Calculated properties

aqueous [Ga(C10H13N2O8)(H2O)], octahedral, singlet, ligand bound by 2 amine N and 3 carboxyl O, protonated at carboxyl O; ligand, in any protonation state: ethylenediaminetetraacetate / ωB97M-V/SMD//B3LYP-D4 with no outer waters / Wiberg bond order between gallium and the coordinated carboxyl oxygen: 0.45 / minimum ligand amine N–Ga bond order (Wiberg): 0.33 / highest Wiberg bond order from Ga to the ligand's amine N: 0.35 / WBI for the Ga–O_water bond: 0.41